DFT results

formula	space group	theory	calculated minimum direct band gap [eV]	experimental value
gamma-CuI	-	GW (G0W0@PBE)	1.900	band gap = 3.06 eV (sphalerite, 298 K)
GaB$_{4}$P$_{5}$	Cm	HSE06@PBE	1.329	-